Computed values

compound, system, theory, remark, result
product complex of the gas-phase ligand exchange WF6 + Al(N(CH3)2)3 → W(N(CH3)2)F5 + Al(N(CH3)2)2F, singlet, ωB97X-D3(BJ), -, "entropy with respect to the infinitely separated reactants (298 K, 1 bar) -166.7 J/(mol K); fluorine–aluminum interatomic distance for the additional bond joining the reactants 1.80 Å; Mayer bond index of the additional F–Al bond joining the two reactants 0.60; q_Hirshfeld (first reactant fragment) -0.21 e"
TiN(111) + 1 ML O (next-layer N sites) + 1/3 ML H (on O), "reaction O-H* + MoF6 → O-MoF5* + HF, 0.93 nm² cell", optB88-vdW//r2SCAN+rVV10, r2SCAN+rVV10 missed its lab check on barriers; includes a rearrangement of the surface, activation energy from the adsorbed state 1.20 eV
the gas-phase reaction SnCl3(NC4H8) → SnCl3 + NC4H8, NC4H8: pyrrolidino, a collision-limit estimate on ωB97M(2)//PBE0-D3(BJ), not checked against measurements, "log10(k∞,max/s⁻¹) at 200 °C -8.5; log10(k∞,max/s⁻¹) at 300 °C -3.5; log10(k∞,max/s⁻¹) at 400 °C 0.0"
reaction Rh(acac)2* + O* → Rh(acac)* + CH3C(O)2CHC(CH3)O* on Rh(111), acac: acetylacetonate, optB88-vdW//rev-vdW-DF2, "the same calculation in rev-vdW-DF2 missed its lab check; close to its periodic image, so may depend on the cell's size; DFT didn't follow the whole path", ΔE‡ from the separately adsorbed reactants 2.20 eV